DFT results

formula & symmetry & case & theory & remark & result \\
\hline
InGeTe & R-3m & sheet, 1 layer & r2SCAN+rVV10 & doubtful: it includes the strain energy of another functional's geometry & formation energy -0.2 eV per atom \\
Ir3RuCa2Si4 & P-4m2 & lanthanum replacing calcium, 1 of 8 replaced & DFT (r2SCAN) & - & density of states within about 0.4 eV of the Fermi level 0.430 states/eV per atom \\
Cs2GeCl5I & I4mm & - & DFT (r2SCAN) & - & formation energy -1.5 eV per atom \\
CaY3Zr2N6 & C2/m & - & hybrid DFT (HSE06) & - & calculated band gap 0.0 eV \\